When the aqueous cleavage of the Si-Ge bond of Si(GeH3)(OH)F-GeH3 (a cluster model of SiGe) by F⁻ (3 further explicit waters, etchant at 1 mol/L, associative path) is calculated with r²SCAN-D4/SMD//B3LYP-D4 (remark: this method missed its lab check; in ωB97M-V/SMD it lies below a neighboring minimum, so is no barrier from that side), the Gibbs energy of the first transition state relative to the separated reactants (Si-F forms, 25 °C) is 15.6 kJ/mol.
When an extra B atom in amorphous Ru50Ta50 (in one cell, at the most stable site, with nearby atoms Ru 2.11, Ru 2.14, Ru 2.19, Ru 2.31, Ta 2.37, Ta 2.46, Ta 2.55, Ta 2.80 Å away) is calculated with r2SCAN meta-GGA (remark: a learned potential made the glass), the vibrational frequency of B in the fixed host (lowest of three modes) is 441 cm⁻¹, the vibrational frequency of B in the fixed host (middle of three modes) is 472 cm⁻¹ and the vibrational frequency of B in the fixed host (highest of three modes) is 627 cm⁻¹.
When a vacuum-separated ZrO2 (100) slab containing 6 cation planes and constructed from the nonpolar orthorhombic structure (space group Pbcn) (Miller indices refer to a 5.0 × 5.6 × 5.2 Å cell, 1 O per 29 Å² cell on each surface replaced by 2 F each) is calculated with HSE06 on r²SCAN+rVV10 geometries (remark: not checked against measurements; the Pbcn crystal isn't quite a minimum; the k-mesh can miss a band edge), the ionisation energy (mean of both faces) is 9.58 eV, the electron affinity (mean of both faces) is 3.88 eV and the calculated band gap (counting any surface states) is 5.71 eV.
When a CuInP2S6-type monolayer of AgAlP2Se6 (in a form with no polar shift, on the polar form's lattice) is calculated with DFT (PBEsol) (remark: not checked against measurements; it has no polar well), the energy relative to the polar form is 0.0 meV per 10-atom cell.
We ran r²SCAN+rVV10 on layered hexagonal AlN co-doped with 8.33 cat% Mg and 8.33 cat% Zr, held flat (film constrained in plane to the (0001) net of the wurtzite phase, equibiaxial strain 0%, alloy modeled by one Al40Mg4Zr4N48 SQS) (remark: not checked against measurements) and found that its energy relative to the wurtzite film is 323.0 meV per formula unit.
When a Hf atom (bonded to 6 O at 2.01 to 2.81 Å; 2.0 Å from the defect's centre; 4.8 Å into the amorphous HfO2 from the other interface) at an O vacancy (charge 0; 5.5 Å into the amorphous HfO2 from the interface) in a stack of amorphous SiO2 with an amorphous HfO2 overlayer is calculated with HSE06 hybrid DFT (remark: one small model of the interface), the intrinsic-atomic-orbital (IAO) charge of Hf (ground state) is 1.28 e.
When Gd on Ge's site in rutile GeO2 [P42/mnm] (with the pure elements as reservoirs) is calculated with rev-vdW-DF2 with HSE06 band edges (remark: the guest's 4f shell is frozen; not checked against measurements), the formation energy with Fermi level in mid gap is -0.41 eV and the most stable charge with Fermi level in mid gap is -1 e.
We ran HSE06 hybrid DFT on a nearest-neighbor C_O–S_O pair in monoclinic hafnium oxide [#14] (ground-state structure at each charge state q) (remark: not checked against measurements) and found that its relaxation volume (charge +1, Fermi level at the valence band top) is 6.5 Å³ and its relaxation volume (charge +1, Fermi level at the conduction band bottom) is 6.6 Å³.
We ran harmonic transition-state theory on rev-vdW-DF2 on the reaction Al(CH3)2(Cp)* → Al(CH3)2* + (Cp)* on Al/Co-terminated CoAl(110) (remark: this method missed its lab check on barriers; an adsorbate's ring lies on the surface, and has nearly left its metal; a lower path, on which other bonds change too, may exist; further bonds break past the saddle) and found that its log10 of the forward rate constant in s⁻¹ (200 °C) is 11.0, its log10 of the forward rate constant in s⁻¹ (300 °C) is 11.3 and its log10 of the forward rate constant in s⁻¹ (400 °C) is 11.5.
We ran DFT (PBEsol) on Mg at the Mo(110)/N-terminated wurtzite AlN(000-1) coincidence interface (areal solute density 1/0.84 nm⁻², commensurate 6:5 surface cells, θ = 19.5°, ε(AlN) = 1.4%, -0.6%) (remark: the same calculation in r2SCAN missed its lab check; an idealized interface, with no sites tried inside the AlN; includes a transfer of charge that parted faces wouldn't have) and found that its Rice-Wang change in the work of separation per solute atom (negative if embrittling) (solute on the AlN fracture surface) is -3.96 eV.
We ran r²SCAN on r²SCAN+rVV10 geometries on γ-InSe (R3m) doped with Zn on 6.25% of the In sites (1.1×10²¹ cm⁻³) (bulk layered crystal, periodic array of neutral dopants, site beside 3 Se and 1 In (in its layer's lower half, along z), at the undoped r2SCAN+rVV10 lattice, site symmetry 3m) (remark: the same calculation in HSE06 missed its lab check; another form is close in energy, and other methods may prefer it) and found that its change from spin-orbit coupling in the optical effective mass (undoped host with as many holes in rigid bands) is 1 %.
When aqueous-phase [Bi(C3H4N2)2(H2O)6]3+ (dodecahedral, singlet, ligand bound by 2 ring N, protonated at ring N ×2; ligand, in any protonation state: imidazole) is calculated with B3LYP-D4/C-PCM with no outer waters, the O-H bond length of the most positive H is 0.972 Å, the zero-point energy is 763.0 kJ/mol and the coordination number of Bi is 8.
When an O atom (bonded to 2 In and 1 Ga at 1.85 to 2.09 Å) in indium gallium oxide (amorphous, 1 In per 1 Ga) (quenched sample no. 5, free of defects) is calculated with r2SCAN meta-GGA (remark: such values missed their lab check; a learned potential made the glass), the quadrupole coupling C_Q of ¹⁷O is 5.89 MHz and the field-gradient asymmetry η is 0.41.
We ran LAK on r²SCAN geometries on an In atom (bonded to 5 O; 3.77 Å from the defect) at interstitial H (charge +1; as a hydroxyl; nearest metals Zn at 2.5 Å, In at 2.5 Å, In at 2.8 Å, In at 2.9 Å and Ga at 2.9 Å) in a-In–Ga–Zn–O with cation ratio In:Ga:Zn = 3:1:2 (remark: such values missed their lab check, which had only other elements; a learned potential made the glass) and found that its quadrupole coupling C_Q of ¹¹⁵In is 129 MHz.
We ran HSE06 hybrid DFT on a H_i center in gallium aluminum phosphide (Ga3AlP4) [#215] (chemically ordered alloy) (remark: a lower state may be missing) and found that its transition level above valence band (+1/-1) is 1.29 eV and its transition level below conduction band (+1/-1) is 1.00 eV.
When a free-standing (10-11) La2O3 slab (hexagonal, P-3m1) comprising 6 cation layers (indices based on a 3.9 × 3.9 × 6.1 Å unit cell, 2×1 supercell, coverage of 3 H2O per 55 Å² on each side) is calculated with LDA on r²SCAN+rVV10 geometries (remark: not checked against measurements; sensitive to the arrangement of H), the magnitude of the difference between its faces' vacuum levels is 0.00 eV.